Relaxed structures from a DFT study of a Si dangling bond (backed by three O) near the interface of SiO2 on Si(001)

They can include metastable forms and reference structures, such as a clean host or a free molecule. Learned potentials proposed many of the starting structures, and made any amorphous part.

A reaction's end (FH7O87Si166), relaxed in r2SCAN:
261
Lattice="12.1738 0 0 0 12.1738 0 -0.3008 0.1299 29.8115" pbc="T T T"
O 0.977 8.319 0.011
O 5.98 6.061 0.103
Si 9.374 11.24 0.11
O 3.822 1.386 0.205
Si 2.467 8.957 0.404
Si 2.275 0.909 0.534
O 10.43 10.076 0.476
Si 4.489 5.543 0.636
Si 7.127 10.56 0.625
Si 5.302 1.92 0.688
Si 11.916 3.908 0.729
Si 7.465 6.606 0.681
Si 11.747 7.667 0.654
Si 9.57 3.273 0.899
O 9.892 0.29 1.02
Si 2.332 10.98 1.692
Si 3.528 7.339 1.816
Si 6.124 0.076 1.917
Si 1.125 2.428 1.936
Si 7.21 8.584 1.932
Si 10.917 9.429 1.927
Si 8.419 4.955 2.04
Si 12.116 5.858 1.998
Si 4.83 3.73 2.068
Si 9.673 1.384 2.223
Si 4.184 11.56 3.148
Si 5.33 8.008 3.239
Si 0.519 10.419 3.169
Si 2.924 3.137 3.309
Si 1.778 6.641 3.262
Si 9.045 9.092 3.331
Si 7.809 0.687 3.432
Si 11.593 1.781 3.447
Si 6.646 4.28 3.413
Si 10.252 5.551 3.39
Si 1.128 8.549 4.544
Si 3.548 1.22 4.561
Si 5.994 6.178 4.641
Si 4.755 9.803 4.629
Si 10.879 3.675 4.694
Si 2.371 4.914 4.721
Si 8.442 10.96 4.669
Si -0.045 12.111 4.726
Si 7.206 2.478 4.79
Si 9.653 7.342 4.76
Si 1.782 0.611 6.02
Si 5.33 1.836 6.022
Si 0.523 4.308 6.045
Si 4.203 5.53 6.04
Si 11.522 7.972 6.019
Si 2.93 9.159 5.974
Si 6.595 10.37 6.013
Si 10.259 11.559 6.046
Si 9.064 3.072 6.079
Si 7.8 6.738 6.059
Si 9.664 1.23 7.399
Si 1.141 2.458 7.368
Si 4.774 3.679 7.383
Si 8.425 4.905 7.412
Si 12.098 6.137 7.391
Si 3.563 7.356 7.378
Si 7.201 8.56 7.411
Si 10.875 9.758 7.417
Si 2.355 10.968 7.384
Si 5.98 12.196 7.38
Si 7.814 0.644 8.734
Si 11.489 1.862 8.741
Si 2.951 3.085 8.741
Si 10.264 5.527 8.747
Si 1.748 6.73 8.748
Si 6.595 4.278 8.759
Si 5.382 7.944 8.77
Si 9.036 9.15 8.772
Si 0.524 10.398 8.757
Si 4.167 11.577 8.751
Si -0.086 0.058 10.115
Si 3.554 1.253 10.092
Si 7.224 2.465 10.116
Si 10.887 3.697 10.103
Si 2.364 4.905 10.114
Si 5.977 6.098 10.134
Si 9.627 7.31 10.136
Si 1.114 8.553 10.092
Si 4.777 9.77 10.122
Si 8.421 11.003 10.099
Si 5.381 1.855 11.45
Si 2.937 9.141 11.444
Si 1.734 0.67 11.477
Si 9.053 3.113 11.467
Si 0.553 4.285 11.47
Si 4.16 5.5 11.525
Si 7.802 6.689 11.509
Si 11.467 7.934 11.458
Si 6.6 10.404 11.469
Si 10.242 11.637 11.452
Si 5.985 0.062 12.834
Si 9.663 1.307 12.823
Si -0.049 6.108 12.812
Si 7.172 8.556 12.797
Si 10.809 9.778 12.761
Si 2.319 10.97 12.762
Si 1.171 2.492 12.888
Si 4.795 3.644 12.86
Si 8.432 4.876 12.917
Si 3.519 7.352 12.859
Si 8.976 9.21 14.127
Si 0.477 10.343 14.073
Si 4.125 11.558 14.129
Si 7.815 0.767 14.173
Si 11.479 1.918 14.209
Si 10.334 5.535 14.19
Si 5.356 7.989 14.178
Si 3.027 3.015 14.29
Si 6.571 4.239 14.285
Si 1.722 6.696 14.252
Si 8.345 11.077 15.442
Si -0.119 12.167 15.414
Si 5.964 6.173 15.499
Si 9.703 7.422 15.458
Si 1.025 8.563 15.528
Si 3.57 1.101 15.629
Si 10.895 3.73 15.63
Si 2.494 4.891 15.614
Si 4.752 9.799 15.559
Si 7.137 2.412 15.768
Si 7.921 6.621 16.675
Si 10.26 11.456 16.717
Si 1.756 0.093 16.806
Si 2.796 9.345 16.799
Si 6.416 10.948 16.788
Si 8.877 3.586 16.909
Si 0.645 4.345 16.917
Si 11.25 8.488 16.893
Si 5.512 1.066 17.003
Si 4.308 5.546 17.026
O 8.287 5.099 17.162
O 10.735 9.986 17.27
O 2.261 10.8 17.349
O 0.375 5.801 17.592
H 4.811 4.302 17.685
H 10.023 0.176 17.884
O 7.817 7.653 17.937
O 3.004 8.315 18.059
O 1.242 0.76 18.218
O 0.954 3.363 18.199
O 6.868 10.192 18.186
O 11.389 7.894 18.412
O 9.25 3.163 18.451
Si 4.114 7.277 18.647
Si 6.978 8.706 18.829
Si 11.744 6.391 18.861
O 5.479 8.119 18.924
Si 1.55 2.123 19.023
O 10.388 5.545 19.05
Si 4.551 1.354 19.193
O 3.151 2.237 19.221
Si 9.661 4.221 19.618
O 4.214 12.028 19.734
H 1.242 11.193 20.025
O 3.711 6.683 20.112
O 5.585 2.133 20.167
O 0.511 6.379 20.156
O 7.759 8.851 20.233
F 3.026 9.9 20.242
O 0.744 1.945 20.448
O 10.756 3.473 20.516
O 8.382 4.701 20.451
O 1.616 11.565 20.835
H 1.306 0.316 20.946
O 6.07 5.851 20.852
Si 3.465 11.303 21.017
O 10.552 0.894 21.114
O 7.984 1.527 21.064
O 8.649 11.178 21.143
Si 11.482 2.228 21.189
H 2.22 8.468 21.204
Si 4.664 6.452 21.415
Si 6.518 2.063 21.487
Si 7.239 4.984 21.54
Si 9.063 0.474 21.646
Si 8.146 9.693 21.56
Si 0.641 6.904 21.678
O 1.866 7.919 21.915
O 3.306 0.451 22.048
O 4.432 10.474 22.044
O 6.67 3.563 22.076
O 11.408 7.594 22.061
O 4.955 7.845 22.174
O 4.025 5.313 22.372
O 9.348 9.053 22.402
O 6.852 9.708 22.508
O 5.85 1.091 22.6
O 0.844 5.604 22.618
O 11.759 2.633 22.725
Si 5.298 9.329 22.73
O 7.773 5.84 22.807
Si 4.297 1.135 23.113
O 3.904 2.706 23.111
O 9.984 4.575 23.217
Si 10.463 8.222 23.193
O 9.013 0.581 23.26
Si 3.909 4.237 23.576
Si 11.007 3.508 23.87
Si 8.973 5.661 23.872
O 9.753 7.057 24.075
Si 1.117 5.275 24.171
O 11.332 9.134 24.22
O 2.497 4.481 24.322
O 5.04 9.398 24.331
O 11.274 0.212 24.461
O 4.194 0.435 24.581
Si 9.837 0.937 24.596
O -0.059 4.302 24.735
O 5.082 4.468 24.68
O 10.111 2.52 24.776
O 1.673 11.951 24.932
O 1.153 6.654 24.996
O 4.825 6.999 25.181
O 8.434 5.126 25.289
Si 5.47 8.434 25.549
Si 0.209 12.128 25.598
O 7.095 8.398 25.693
Si 3.084 12.232 25.695
Si 11.202 9.344 25.831
O 9.044 0.439 25.888
Si 4.973 5.553 25.878
O 9.609 9.383 26.089
O -0.244 10.726 26.305
Si 1.143 7.34 26.458
O 2.289 8.48 26.502
O 0.316 1.287 26.554
O 11.89 8.102 26.63
O 3.356 10.95 26.641
O 2.912 1.334 26.696
Si 8.108 9.229 26.651
Si 7.785 5.05 26.759
O 3.709 5.166 26.785
O 6.301 5.682 26.779
O 7.477 10.716 26.813
O 4.839 8.898 26.973
O 7.521 3.514 27.177
Si 8.277 12.072 27.182
Si 3.339 9.454 27.251
Si 1.573 1.877 27.441
O 1.767 3.495 27.621
O 1.403 6.155 27.553
O 7.263 1.004 27.766
Si 2.49 4.956 27.809
O 8.748 5.863 27.783
O 8.227 8.483 28.077
Si 7.298 2.49 28.401
O 9.333 11.72 28.356
Si 8.76 7.135 28.82
O 2.99 9.427 28.835
O 1.29 1.156 28.868
H -0.16 4.287 29.133
O 5.898 2.61 29.227
H 6.039 10.474 29.194
O 3.152 5.137 29.282
O 10.291 7.389 29.347
O 8.563 2.761 29.363

A reaction's end (FH7O87Si166), relaxed in r2SCAN:
261
Lattice="12.1738 0 0 0 12.1738 0 -0.3008 0.1299 29.8115" pbc="T T T"
O 0.968 8.328 -0.001
O 5.981 6.073 0.103
Si 9.364 11.254 0.106
O 3.822 1.394 0.214
Si 2.464 8.951 0.397
Si 2.273 0.928 0.548
O 10.427 10.098 0.473
Si 4.492 5.558 0.642
Si 11.729 7.68 0.631
Si 7.121 10.568 0.629
Si 5.299 1.93 0.702
Si 11.916 3.912 0.731
Si 7.468 6.619 0.675
Si 9.568 3.289 0.891
O 9.881 0.314 1.001
Si 2.333 10.983 1.679
Si 3.526 7.347 1.823
Si 6.124 0.084 1.924
Si 7.212 8.592 1.933
Si 10.914 9.438 1.919
Si 1.124 2.439 1.952
Si 8.422 4.968 2.037
Si 12.108 5.872 1.981
Si 4.828 3.742 2.075
Si 9.669 1.398 2.214
Si 4.184 11.563 3.146
Si 5.334 8.013 3.241
Si 0.524 10.419 3.162
Si 2.927 3.144 3.319
Si 1.772 6.644 3.257
Si 9.049 9.097 3.33
Si 7.815 0.691 3.433
Si 11.589 1.784 3.448
Si 6.652 4.287 3.413
Si 10.257 5.557 3.387
Si 1.133 8.552 4.543
Si 3.554 1.222 4.563
Si 6.001 6.183 4.643
Si 4.761 9.807 4.63
Si 10.884 3.68 4.694
Si 2.372 4.922 4.724
Si 8.451 10.964 4.67
Si -0.039 12.111 4.722
Si 7.214 2.483 4.789
Si 9.661 7.347 4.759
Si 1.788 0.61 6.019
Si 5.34 1.836 6.022
Si 0.529 4.308 6.048
Si 4.21 5.532 6.04
Si 11.531 7.973 6.02
Si 2.938 9.158 5.973
Si 6.604 10.371 6.013
Si 10.271 11.558 6.048
Si 9.073 3.074 6.08
Si 7.81 6.739 6.06
Si 9.678 1.23 7.4
Si 1.151 2.456 7.37
Si 4.784 3.678 7.383
Si 8.437 4.905 7.413
Si -0.065 6.137 7.392
Si 3.575 7.356 7.38
Si 7.214 8.562 7.411
Si 10.888 9.757 7.42
Si 2.365 10.967 7.383
Si 5.994 12.197 7.381
Si 7.831 0.639 8.736
Si 11.503 1.858 8.746
Si 2.964 3.079 8.742
Si 10.278 5.522 8.75
Si 1.761 6.727 8.75
Si 6.608 4.274 8.759
Si 5.398 7.94 8.769
Si 9.051 9.145 8.774
Si 0.539 10.394 8.761
Si 4.18 11.573 8.75
Si -0.066 0.053 10.12
Si 3.57 1.246 10.095
Si 7.24 2.46 10.115
Si 10.906 3.694 10.109
Si 2.38 4.9 10.114
Si 5.996 6.095 10.136
Si 9.644 7.304 10.137
Si 1.131 8.548 10.098
Si 4.793 9.766 10.12
Si 8.443 10.998 10.103
Si 5.4 1.846 11.449
Si 2.957 9.137 11.448
Si 1.755 0.66 11.486
Si 9.07 3.104 11.468
Si 0.576 4.277 11.476
Si 4.178 5.497 11.523
Si 7.824 6.677 11.513
Si 11.486 7.922 11.461
Si 6.619 10.395 11.466
Si 10.267 11.625 11.459
Si 9.688 1.298 12.823
Si -0.026 6.1 12.818
Si 7.196 8.547 12.794
Si 10.837 9.762 12.769
Si 2.343 10.961 12.775
Si 6.004 12.223 12.831
Si 1.195 2.483 12.896
Si 4.816 3.64 12.851
Si 8.457 4.863 12.926
Si 3.54 7.348 12.861
Si 8.999 9.194 14.127
Si 0.506 10.317 14.088
Si 4.151 11.555 14.14
Si 7.838 0.745 14.163
Si 11.503 1.901 14.214
Si 10.369 5.505 14.201
Si 5.382 7.979 14.174
Si 3.062 3.013 14.29
Si 6.588 4.224 14.284
Si 1.744 6.697 14.26
Si 9.731 7.399 15.447
Si 8.38 11.065 15.442
Si -0.094 12.146 15.409
Si 5.987 6.163 15.497
Si 3.604 1.107 15.636
Si 2.515 4.89 15.608
Si 1.059 8.547 15.57
Si 4.785 9.784 15.56
Si 10.941 3.702 15.655
Si 7.161 2.388 15.751
Si 7.954 6.585 16.662
Si 10.292 11.439 16.727
Si 1.776 0.115 16.797
Si 2.838 9.364 16.827
Si 6.455 10.926 16.788
Si 8.899 3.545 16.896
Si 0.706 4.318 16.948
Si 11.259 8.463 16.902
Si 5.554 1.051 17.011
Si 4.315 5.572 17.023
O 8.3 5.056 17.136
O 10.739 9.958 17.269
O 2.337 10.84 17.311
O 0.405 5.783 17.601
H 4.803 4.349 17.732
H 10.05 0.159 17.89
O 7.857 7.61 17.928
O 1.225 0.799 18.165
O 1.09 3.381 18.232
O 3.074 8.428 18.167
O 6.909 10.152 18.18
O 9.231 3.092 18.439
O 11.352 7.84 18.413
Si 4.15 7.304 18.654
Si 11.708 6.334 18.841
Si 7.039 8.67 18.824
O 10.369 5.458 18.981
O 5.544 8.075 18.97
Si 1.591 2.082 19.059
Si 4.652 1.352 19.225
O 3.203 2.129 19.259
Si 9.671 4.141 19.604
O 4.483 12.032 19.86
O 3.717 6.719 20.134
O 5.634 2.211 20.198
O 0.406 6.293 20.185
O 7.834 8.801 20.222
F 2.222 11.025 20.232
O 8.404 4.642 20.445
O 0.787 1.974 20.46
O 10.767 3.419 20.509
O 6.064 5.712 20.807
Si 3.517 11.394 21.034
O 10.579 0.873 21.133
O 7.995 1.48 21.078
H 2.414 7.854 21.081
O 8.701 11.148 21.105
Si 11.537 2.188 21.191
Si 4.701 6.356 21.395
Si 6.554 2.055 21.519
Si 7.276 4.933 21.539
Si 8.133 9.697 21.535
Si 9.101 0.438 21.638
O 4.249 10.094 21.64
Si 0.527 6.859 21.683
O 1.783 7.876 21.811
O 3.348 0.39 22.136
O 11.362 7.651 22.086
O 6.75 3.53 22.158
O 5.069 7.699 22.201
O 3.983 5.253 22.331
O 6.747 9.806 22.35
O 9.235 9.05 22.505
O 5.85 1.096 22.633
Si 5.247 9.259 22.581
H 1.571 9.55 22.554
O 1.601 10.513 22.635
O 11.763 2.634 22.733
O 0.722 5.59 22.66
O 7.789 5.864 22.764
Si 4.314 1.15 23.175
O 3.871 2.697 23.162
O 9.982 4.59 23.206
Si 10.412 8.248 23.235
O 9.011 0.506 23.257
Si 3.861 4.24 23.587
H 1.624 10.729 23.57
Si 10.982 3.498 23.857
Si 8.962 5.665 23.862
O 9.746 7.053 24.112
Si 1.046 5.271 24.204
O 4.963 9.432 24.178
O 2.449 4.507 24.317
O 11.297 9.158 24.251
O 11.266 0.244 24.496
O 4.197 0.451 24.644
Si 9.807 0.929 24.586
O 10.043 2.52 24.733
O 5.037 4.508 24.677
O -0.106 4.276 24.774
O 1.09 6.656 25.025
O 1.657 11.998 25.002
O 4.798 7.049 25.117
O 8.39 5.118 25.262
Si 5.421 8.506 25.434
O 7.047 8.497 25.592
Si 0.177 12.177 25.651
Si 3.074 0.115 25.76
O 9.012 0.446 25.884
Si 4.945 5.62 25.852
Si 11.162 9.386 25.859
O 9.567 9.434 26.099
O 11.902 10.762 26.339
Si 1.102 7.38 26.471
O 2.242 8.534 26.465
O 0.295 1.343 26.59
Si 8.05 9.263 26.618
O 2.899 1.408 26.725
Si 7.749 5.074 26.737
O 6.281 5.748 26.74
O 11.851 8.143 26.656
O 3.31 11.01 26.714
O 3.679 5.259 26.77
O 7.427 10.746 26.825
O 4.802 8.969 26.863
O 7.454 3.551 27.176
Si 3.309 9.479 27.235
Si 8.25 12.092 27.184
Si 1.554 1.944 27.467
O 1.75 3.563 27.62
O 1.389 6.221 27.586
O 7.25 1.034 27.77
Si 2.48 5.019 27.814
O 8.731 5.87 27.757
O 8.153 8.461 28.016
O 9.313 11.728 28.348
Si 7.28 2.521 28.403
Si 8.735 7.149 28.788
O 3.002 9.378 28.822
O 1.279 1.216 28.889
H -0.157 4.281 29.133
O 5.891 2.629 29.245
H 6.03 10.481 29.2
O 8.562 2.802 29.342
O 3.16 5.166 29.279
O 10.265 7.427 29.317

A reaction's end (FH7O87Si166), relaxed in r2SCAN:
261
Lattice="12.1738 0 0 0 12.1738 0 -0.3008 0.1299 29.8115" pbc="T T T"
O 0.989 8.332 0.017
O 5.986 6.069 0.112
Si 9.373 11.254 0.111
O 3.826 1.39 0.214
Si 2.479 8.964 0.424
Si 2.273 0.928 0.539
O 10.427 10.088 0.477
Si 11.753 7.681 0.65
Si 7.128 10.566 0.626
Si 5.306 1.923 0.695
Si 11.919 3.911 0.737
Si 4.497 5.556 0.654
Si 7.474 6.614 0.681
Si 9.573 3.283 0.899
O 9.892 0.299 1.025
Si 2.33 10.99 1.693
Si 3.532 7.344 1.835
Si 6.124 0.077 1.922
Si 7.213 8.589 1.934
Si 10.917 9.437 1.925
Si 1.125 2.433 1.951
Si 8.424 4.96 2.042
Si 12.117 5.867 1.994
Si 4.833 3.732 2.075
Si 9.671 1.393 2.226
Si 5.338 8.007 3.248
Si 0.521 10.419 3.17
Si 4.184 11.559 3.15
Si 2.929 3.135 3.318
Si 1.778 6.637 3.268
Si 9.049 9.089 3.331
Si 7.811 0.684 3.436
Si 6.652 4.278 3.417
Si 10.258 5.55 3.391
Si 11.591 1.779 3.453
Si 1.127 8.544 4.545
Si 3.55 1.214 4.565
Si 5.998 6.172 4.646
Si 4.755 9.799 4.633
Si 10.881 3.672 4.697
Si 2.371 4.909 4.728
Si 8.444 10.954 4.67
Si -0.047 12.105 4.728
Si 7.208 2.473 4.793
Si 9.655 7.337 4.761
Si 1.783 0.598 6.02
Si 5.333 1.825 6.023
Si 0.525 4.295 6.049
Si 4.207 5.518 6.043
Si 11.524 7.96 6.021
Si 2.931 9.147 5.975
Si 6.597 10.358 6.015
Si 10.261 11.546 6.048
Si 9.068 3.061 6.08
Si 7.805 6.726 6.062
Si 9.666 1.214 7.398
Si 1.141 2.44 7.37
Si 4.776 3.663 7.385
Si 8.429 4.89 7.414
Si -0.075 6.122 7.392
Si 3.563 7.341 7.38
Si 7.202 8.546 7.412
Si 10.875 9.742 7.418
Si 2.354 10.953 7.383
Si 5.982 12.183 7.38
Si 7.818 0.622 8.732
Si 11.49 1.837 8.742
Si 2.954 3.062 8.74
Si 4.168 11.557 8.749
Si 6.601 4.254 8.759
Si 10.269 5.504 8.751
Si 1.749 6.708 8.75
Si 5.383 7.921 8.768
Si 9.04 9.127 8.773
Si 0.525 10.377 8.758
Si 3.555 1.228 10.092
Si 7.23 2.439 10.114
Si 10.889 3.667 10.105
Si 2.361 4.876 10.113
Si 5.977 6.071 10.13
Si 9.631 7.285 10.136
Si 1.112 8.53 10.093
Si 4.776 9.747 10.116
Si 8.424 10.979 10.097
Si -0.086 12.207 10.118
Si 5.387 1.823 11.443
Si 2.937 9.117 11.44
Si 1.736 0.64 11.48
Si 9.058 3.075 11.471
Si 0.555 4.244 11.472
Si 4.16 5.463 11.518
Si 7.806 6.653 11.502
Si 11.47 7.905 11.462
Si 6.602 10.371 11.46
Si 10.242 11.607 11.454
Si 9.671 1.269 12.835
Si -0.054 6.065 12.804
Si 3.52 7.32 12.841
Si 7.181 8.52 12.783
Si 10.809 9.749 12.767
Si 2.32 10.941 12.766
Si 5.99 12.199 12.822
Si 1.17 2.451 12.9
Si 4.792 3.604 12.854
Si 8.425 4.836 12.912
Si 8.973 9.17 14.128
Si 0.475 10.319 14.08
Si 4.136 11.529 14.122
Si 7.813 0.717 14.167
Si 11.486 1.872 14.235
Si 10.327 5.484 14.18
Si 1.729 6.647 14.228
Si 5.363 7.944 14.152
Si 3.038 2.959 14.294
Si 6.563 4.193 14.281
Si 9.693 7.366 15.444
Si 8.352 11.037 15.447
Si 5.961 6.137 15.488
Si 1.01 8.505 15.495
Si 4.782 9.757 15.523
Si -0.104 12.124 15.463
Si 10.88 3.694 15.635
Si 2.502 4.847 15.592
Si 3.583 1.044 15.651
Si 7.108 2.348 15.755
Si 7.915 6.562 16.672
Si 2.822 9.253 16.708
Si 10.264 11.394 16.743
Si 6.423 10.904 16.794
Si 8.836 3.511 16.887
Si 0.662 4.275 16.885
Si 11.243 8.418 16.875
Si 1.788 12.196 16.852
Si 4.322 5.469 17.019
Si 5.506 1.013 17.056
O 8.223 5.018 17.121
O 10.728 9.91 17.268
O 2.301 10.693 17.348
O 0.464 5.712 17.632
H 4.846 4.222 17.652
H 10.016 0.093 17.921
O 7.833 7.579 17.95
O 3.037 8.215 17.971
O 0.976 3.205 18.069
O 6.882 10.13 18.18
O 1.365 0.65 18.295
O 9.138 3.051 18.434
O 11.371 7.782 18.378
Si 4.147 7.214 18.621
O 10.33 5.381 18.815
Si 11.672 6.261 18.8
Si 7.004 8.649 18.831
O 5.497 8.066 18.919
Si 1.585 2.068 19.037
H 2.479 10.297 19.128
O 3.186 2.292 19.221
Si 4.528 1.336 19.269
Si 9.621 4.129 19.556
O 4.062 12.048 19.811
O 2.832 9.969 19.976
O 3.706 6.721 20.141
O 5.599 2.054 20.25
O 0.222 6.175 20.221
O 7.784 8.814 20.235
O 0.767 2.046 20.424
O 8.401 4.735 20.399
H 2.147 9.414 20.406
O 10.708 3.425 20.483
O 6.096 5.864 20.809
H 2.417 7.574 20.972
O 10.599 0.881 21.124
O 8.036 1.534 21.087
O 8.689 11.175 21.112
Si 11.522 2.222 21.167
Si 3.268 11.433 21.151
F 1.665 11.532 21.271
Si 4.718 6.453 21.419
O 1.667 8.003 21.428
Si 6.579 2.066 21.538
Si 7.278 5.007 21.504
Si 8.065 9.741 21.54
Si 9.117 0.463 21.642
Si 0.448 6.94 21.617
O 11.303 7.75 22.042
O 4.052 10.306 22.041
O 3.492 0.56 22.148
O 6.717 3.596 22.052
O 4.971 7.838 22.195
O 6.648 9.918 22.282
O 4.059 5.328 22.365
O 9.131 9.075 22.547
O 11.771 2.694 22.695
O 0.801 5.77 22.664
Si 5.174 9.38 22.679
O 5.987 1.17 22.752
O 7.792 5.888 22.763
Si 4.427 1.211 23.242
O 3.996 2.766 23.243
O 9.976 4.612 23.211
Si 10.361 8.299 23.229
O 9.056 0.535 23.261
Si 3.93 4.306 23.62
Si 11.011 3.542 23.843
Si 8.959 5.689 23.866
O 9.751 7.074 24.104
Si 1.099 5.355 24.189
O 11.271 9.198 24.23
O 2.489 4.569 24.293
O 5.064 9.472 24.297
O 11.335 0.27 24.447
Si 9.877 0.951 24.58
O 4.292 0.484 24.698
O 10.112 2.544 24.738
O -0.068 4.353 24.718
O 5.091 4.583 24.721
O 1.738 12.015 24.965
O 1.16 6.705 25.054
O 4.815 7.096 25.192
O 8.377 5.156 25.268
Si 5.484 8.526 25.533
Si 0.257 12.189 25.593
O 7.109 8.471 25.677
Si 3.129 0.126 25.761
Si 11.203 9.415 25.846
O 9.102 0.453 25.888
Si 4.964 5.664 25.913
O 9.618 9.447 26.141
O -0.217 10.788 26.296
Si 1.149 7.409 26.504
O 2.306 8.54 26.533
O 0.341 1.349 26.553
O 11.899 8.179 26.647
O 2.937 1.413 26.743
Si 8.108 9.283 26.668
O 3.353 11.024 26.731
Si 7.763 5.111 26.756
O 3.689 5.274 26.802
O 6.296 5.785 26.81
O 7.478 10.769 26.822
O 4.865 8.993 26.961
O 7.478 3.587 27.195
Si 8.302 12.117 27.174
Si 3.36 9.509 27.285
Si 1.579 1.944 27.456
O 1.759 3.567 27.622
O 1.394 6.231 27.612
O 7.289 1.061 27.73
Si 2.48 5.024 27.833
O 8.763 5.913 27.754
O 8.206 8.516 28.087
Si 7.299 2.531 28.397
O 9.337 11.753 28.364
Si 8.762 7.167 28.813
O 1.282 1.222 28.881
O 3.031 9.426 28.871
H -0.156 4.28 29.139
O 5.905 2.613 29.239
H 6.038 10.48 29.196
O 3.155 5.159 29.302
O 10.295 7.418 29.34
O 8.574 2.793 29.35
